Simulation summary

* KAcZnS3 (space group P21/m): r2SCAN+rVV10 minimum Zn–S interatomic distance 2.27 angstrom, minimum Ac–S interatomic distance 2.94 angstrom, minimum K–S interatomic distance 3.24 angstrom